r2SCAN+rVV10 gives Th3P4-type La3Te4 an absorptive part of the interband relative permittivity at 0.5 eV of 6.0, an absorptive part of the interband relative permittivity at 0.75 eV of 12, an absorptive part of the interband relative permittivity at 1 eV of 3.4, an absorptive part of the interband relative permittivity at 1.25 eV of 2.7, an absorptive part of the interband relative permittivity at 1.5 eV of 3.0 and an absorptive part of the interband relative permittivity at 2 eV of 2.1.
r²SCAN predicts that PrMgRh (space group Pnma) has an absorptive part of the interband relative permittivity at 3 eV of 15 and an absorptive part of the interband relative permittivity at 5 eV of 4.7.
r²SCAN predicts that Ti6GaAs2 (space group P-62m) has a real part of the dielectric function at 633 nm of -7.3 and an ε″(633 nm) of 18.
r²SCAN gives SrAlGeF (space group P4/nmm) a G of 34.7 GPa, an elastic modulus of 87.0 GPa, a Poisson ratio (ν) of 0.25, a theoretical density of 4.32 g cm⁻³, a K of 57.5 GPa and a universal anisotropy index (5G_V/GR + KV/KR − 6) of 0.25.
r²SCAN predicts that gold(II) sulfate (space group C2/c) has a mean Bader atomic volume of gold of 21.4 Å³, a mean Bader atomic volume of sulfur of 3.5 Å³ and a mean Bader atomic volume of oxygen of 15.3 Å³.
GW (G0W0 from r2SCAN) predicts that Cu2B2SeS3 (space group C2) has a quasiparticle renormalization factor Z at the VBM of 0.74 and a renormalisation factor Z at the conduction-band minimum of 0.79.
r2SCAN+rVV10 predicts that potassium tetraiodoaurate(III) (space group P21/c) has a mean Bader charge on potassium atoms of 0.84 e, a mean Bader charge on gold atoms of 0.13 e and a mean Bader charge on iodine atoms of -0.24 e.
r2SCAN+rVV10 gives Tl2H2Te (space group R-3m) a formation energy per atom of -0.16 eV per atom.
r²SCAN predicts that TiRh5Ga2 (space group I4/mmm) has an elastic stiffness constant C11 of 350 GPa, an elastic stiffness constant C12 of 146 GPa, an elastic stiffness constant C13 of 194 GPa, an elastic stiffness constant C33 of 305 GPa, an elastic stiffness constant C44 of 144 GPa and an elastic stiffness constant C66 of 126 GPa.
r2SCAN+U gives CuMn4O8 (space group C2/m) a copper electric field gradient (Vzz) of -14.5 ×10²¹ V/m², a Cu-site field-gradient asymmetry parameter of 0.07, a Cu quadrupolar coupling constant CQ (absolute value) of 77.1 MHz and a highest zero-field quadrupole resonance frequency of the Cu nuclei of 38.6 MHz.
r2SCAN shifted to the HSE06 gap gives Tl2Ba4O6(CO3) (space group Cm) a n(589 nm) nearly ⊥ ab of 2.01, a n (λ = 589 nm, E at 3° to a) of 2.04 and a refractive index nb at 589 nm of 2.07.
r²SCAN predicts that Sc4Ru2RhGa (space group R-3m) has an elastic stiffness constant C11 of 201 GPa, an elastic stiffness constant C12 of 109 GPa, an elastic stiffness constant C13 of 95.1 GPa, an elastic stiffness constant C33 of 213 GPa, an elastic stiffness constant C44 of 50.4 GPa and an elastic stiffness constant C14 of -12.9 GPa.